{"formula": "ordered InP0.2As0.8", "sg": "I4/mmm, #139", "case": "(100) slab, 7.9 Å film", "xc": "HSE06", "remark": "doubtful", "density of states within about 0.2 eV of the Fermi energy [states/eV per atom]": 0.312}
{"formula": "Ta-W-Cu compound Ta5W4Cu", "sg": "P4/mmm, #123", "case": "(101) slab, 12.6 Å film", "xc": "PBEsol", "density of states within about 0.2 eV of the Fermi energy [states/eV per atom]": 0.856}
{"formula": "Sr-Pt-In compound SrPtIn4", "sg": "Cmcm, #63", "case": "(110) slab, 4.4 Å film", "xc": "r2SCAN", "density of states within about 0.2 eV of the Fermi energy [states/eV per atom]": 0.644}
{"formula": "Y-Ni-Cu compound YNiCu", "case": "(110)-oriented slab, about 9 Å thick (on the ordered crystal's own axes), with Au for the outermost Cu", "xc": "r2SCAN", "density of states within about 0.2 eV of the Fermi energy [states/eV per atom]": 0.626}
{"formula": "Cr-Fe-Co compound CrFeCo2", "sg": "I-4m2, #119", "case": "(100) slab, 5.2 Å film", "xc": "PBEsol", "remark": "doubtful", "density of states within about 0.2 eV of the Fermi energy [states/eV per atom]": 1.496, "near-E_F spin polarization [%]": -46.16, "maximum local spin moment [μ_B]": 2.593}
{"formula": "titanium silicide (Ti5Si)", "sg": "Cmmm, #65", "case": "(100) slab, 5.9 Å film", "xc": "vdW-DF-cx", "density of states within about 0.2 eV of the Fermi energy [states/eV per atom]": 1.232}
{"formula": "BaCo2Ga5", "sg": "Immm", "case": "(010) surface, 17.2 Å film", "xc": "PBEsol", "density of states within about 0.2 eV of the Fermi energy [states/eV per atom]": 0.605}
{"formula": "La2Ta2O5Se2", "sg": "I4/mmm", "case": "(101) surface, 12.0 Å film", "xc": "r2SCAN", "density of states within about 0.2 eV of the Fermi energy [states/eV per atom]": 0.375}
{"formula": "Ho-Au compound HoAu2", "sg": "I4/mmm, #139", "case": "(100) slab, 3.7 Å film", "xc": "PBEsol", "remark": "doubtful", "density of states within about 0.2 eV of the Fermi energy [states/eV per atom]": 1.369}
{"formula": "Sc3Ru3BP2", "sg": "P-62m, #189", "case": "(10-10) slab, 22.6 Å film", "xc": "HSE06", "density of states within about 0.2 eV of the Fermi energy [states/eV per atom]": 0.237}
{"formula": "Mn-Al compound MnAl", "sg": "P4/mmm, #123", "xc": "WC", "density of states within about 0.2 eV of the Fermi energy [states/eV per atom]": 0.539, "average electron speed at the Fermi level [10⁵ m/s]": 4.681, "near-E_F spin polarization [%]": -38.71, "maximum local spin moment [μ_B]": 2.251, "experiment": "MnAl (τ, P4/mmm): ordered moment = 1.94 μB (for Mn)"}
{"formula": "strontium nitride (SrN)", "sg": "C2/m, #12", "xc": "r2SCAN+rVV10", "density of states within about 0.2 eV of the Fermi energy [states/eV per atom]": 0.493}
{"formula": "zirconium telluride (ZrTe2)", "sg": "P63mc, #186", "case": "nanosheet, 2 layers", "xc": "SOGGA", "density of states within about 0.2 eV of the Fermi energy [states/eV per atom]": 0.321}
{"formula": "Ta-Nb-Ru compound Ta2NbRu", "sg": "Fm-3m, #225", "case": "(110) slab, 13.5 Å film", "xc": "HISS+SOC", "density of states within about 0.2 eV of the Fermi energy [states/eV per atom]": 0.587}
{"formula": "hafnium zirconium vanadium selenide (Hf2Zr2VSe10)", "sg": "C2/m, #12", "case": "nanosheet, 2 layers", "xc": "SOGGA", "density of states within about 0.2 eV of the Fermi energy [states/eV per atom]": 0.365, "near-E_F spin polarization [%]": 82.36, "maximum local spin moment [μ_B]": 1.210}
{"formula": "Ca-Ag-Ga compound CaAg2Ga", "sg": "Pnma, #62", "case": "(100) slab, 7.7 Å film", "xc": "LDA", "remark": "doubtful", "density of states within about 0.2 eV of the Fermi energy [states/eV per atom]": 0.473}
{"formula": "GaAl2C", "sg": "P63/mmc", "case": "(10-10) surface, 10.6 Å film", "xc": "LDA", "density of states within about 0.2 eV of the Fermi energy [states/eV per atom]": 0.180}
{"formula": "Ba-Ag-Sn compound Ba3Ag4Sn2", "sg": "C2/m, #12", "case": "(110) slab, 8.9 Å film", "xc": "LDA", "density of states within about 0.2 eV of the Fermi energy [states/eV per atom]": 0.818}
{"formula": "Sr-Ca compound Sr4Ca3", "case": "(110)-oriented slab, about 10 Å thick ({110} on the underlying cubic axes), with Y for the outermost Ca", "xc": "HSE06", "density of states within about 0.2 eV of the Fermi energy [states/eV per atom]": 1.357}
{"formula": "Sr-Pt-In compound SrPtIn", "sg": "P213, #198", "case": "(001) slab, 14.0 Å film", "xc": "r2SCAN", "density of states within about 0.2 eV of the Fermi energy [states/eV per atom]": 0.480}
{"formula": "Sc-Pt-Sn compound ScPtSn", "case": "(10-10)-oriented slab, about 8 Å thick", "xc": "vdW-DF-cx", "density of states within about 0.2 eV of the Fermi energy [states/eV per atom]": 0.853}
{"formula": "Mg-Au-Bi compound Mg2Au3Bi", "sg": "P4/mmm, #123", "case": "(101) slab, 12.7 Å film", "xc": "optB88-vdW", "density of states within about 0.2 eV of the Fermi energy [states/eV per atom]": 0.420}
{"formula": "Mg-La-Sc compound Mg3La4Sc", "sg": "P4/mmm, #123", "case": "(110) slab, 13.7 Å film", "xc": "r2SCAN", "density of states within about 0.2 eV of the Fermi energy [states/eV per atom]": 1.255}
{"formula": "ordered Sr0.5Ca0.5Si2", "sg": "I-4m2, #119", "case": "(100) slab, 6.5 Å film", "xc": "HSE03+SOC", "density of states within about 0.2 eV of the Fermi energy [states/eV per atom]": 0.372}
{"formula": "Sr-Au-Al compound SrAu2Al2", "sg": "I4/mmm, #139", "xc": "OFR2", "density of states within about 0.2 eV of the Fermi energy [states/eV per atom]": 0.494}
{"formula": "V4MoPt5", "sg": "P4/mmm", "case": "(110) surface, 3.8 Å film", "xc": "PBEsol", "density of states within about 0.2 eV of the Fermi energy [states/eV per atom]": 1.166}
{"formula": "Ni-Cu compound NiCu", "sg": "C2/m, #12", "xc": "PBEsol", "density of states within about 0.2 eV of the Fermi energy [states/eV per atom]": 1.155, "average electron speed at the Fermi level [10⁵ m/s]": 2.191, "maximum local spin moment [μ_B]": 0.211}
{"formula": "Y-In-Sn compound Y2InSn2", "sg": "P4/mbm, #127", "case": "(100) slab, 7.7 Å film", "xc": "r2SCAN+D3(BJ)-ATM", "remark": "doubtful", "density of states within about 0.2 eV of the Fermi energy [states/eV per atom]": 0.442}
{"formula": "tantalum nickel germanide (TaNiGe)", "sg": "Pnma, #62", "case": "(001) slab, 10.7 Å film", "xc": "r2SCAN", "density of states within about 0.2 eV of the Fermi energy [states/eV per atom]": 0.677}
{"formula": "Ca-Cu-Ga compound Ca2Cu2Ga", "sg": "Immm, #71", "xc": "r2SCAN+D3(BJ)-ATM", "density of states within about 0.2 eV of the Fermi energy [states/eV per atom]": 0.440}
{"formula": "delta-Pd2Al3", "sg": "P-3m1", "case": "(11-20) surface, 6.3 Å film", "xc": "optB88-vdW", "remark": "doubtful: the k-mesh, or the interpolation on it, may be too coarse", "density of states within about 0.2 eV of the Fermi energy [states/eV per atom]": 0.471}
{"formula": "lanthanum yttrium copper silicide (LaYCu2Si2)", "sg": "P-3m1, #164", "case": "(11-20) slab, 8.3 Å film", "xc": "MS-PBEl", "remark": "doubtful: the cells may differ in a second way, such as a distortion that only some of them made, so their differences needn't come from the stated change", "density of states within about 0.2 eV of the Fermi energy [states/eV per atom]": 0.363}